Calculated properties

* orthorhombic Ga2Zr [Cmmm, No. 65]: PBEsol electronic density of states near the Fermi level (within about 0.4 eV) 0.357 states/eV per atom
* tetragonal In2NiCo [P4/mmm, No. 123], Al_Ni center, with 25% aluminum: PBEsol electronic density of states near the Fermi level (within about 0.4 eV) 0.573 states/eV per atom, DOS spin polarization near EF -23.67 %, total magnetic moment per cell 2.25 Bohr magnetons, max. atomic spin moment ms 0.691 Bohr magnetons
* orthorhombic Pd3Pt3GeSi2 [Amm2, No. 38]: PBE electronic density of states near the Fermi level (within about 0.4 eV) 0.208 states/eV per atom
* orthorhombic ordered W0.75Mo0.25Si2 [Pmmm, No. 47]: PBE electronic density of states near the Fermi level (within about 0.4 eV) 0.137 states/eV per atom
* orthorhombic AuLa [Cmcm, No. 63], Y_La center, 1 out of 12: vdW-DF-C09 electronic density of states near the Fermi level (within about 0.4 eV) 0.829 states/eV per atom
* Ti4Si3Ge [Fmmm], Al substituting for Ge, 1 in 4: vdW-DF-cx electronic density of states near the Fermi level (within about 0.4 eV) 0.608 states/eV per atom
* rock-salt ScAs [Fm-3m], neutral As interstitial, 32-atom cell: r2SCAN electronic density of states near the Fermi level (within about 0.4 eV) 0.281 states/eV per atom
* hexagonal PdCo2 [P-6m2, No. 187], Au_Pd center, with 12.5% gold: PBEsol electronic density of states near the Fermi level (within about 0.4 eV) 1.050 states/eV per atom, DOS spin polarization near EF -67.82 %, total magnetic moment per cell 29.98 Bohr magnetons, max. atomic spin moment ms 1.878 Bohr magnetons